Within rev-vdW-DF2, the band of the Si-H stretch of SiH bonded to Ge and two Si (one mode per cell) at the reacting site before the step H* + Cl* → HCl(g) (at the two atoms of one dimer (Si-H and Ge-Cl)) on Si(001)-2×1 without spectator adsorbates (cell area 2.4 nm²) is found to have an ω_harm of 2102 cm^-1.

The sulfur–indium complex (S_O–In_Hf) in monoclinic hafnium dioxide (charge +3, at a 4-fold site of O, C1 symmetry, local vibrational mode: the 2nd highest of 2, mainly a stretch of O-S) was studied in PBEsol at r2SCAN's lattice (remark: its lab check passed, but had no case like this; may lie within the host's longitudinal optical band), where its harmonic vibrational wavenumber equals 804 cm^-1.